Computed values

With PBEsol, we obtain for Heusler InNi₂Mg ((001) plane strained biaxially by +1.5%, remaining dimensions unchanged) a density of states at the Fermi level of 0.618 states/eV per atom and a mean Fermi velocity of 5.752 10⁵ m/s.
Calculations on BiPbPd (I4mm, No. 107) with PBE+D3(BJ) yield a density of states at the Fermi level of 0.413 states/eV per atom and a mean Fermi velocity of 8.747 10⁵ m/s.